DFT results

[r2SCAN meta-GGA] Sc5ZrSn3 (P63/mcm): Sc 3d partial density of states at the Fermi level per eV per Sc atom = 0.74, Zr 4d partial density of states at the Fermi level per eV per Zr atom = 1.18, Sn 5s partial density of states at the Fermi level per eV per Sn atom = 0.010, Sn 5p partial density of states at the Fermi level per eV per Sn atom = 0.090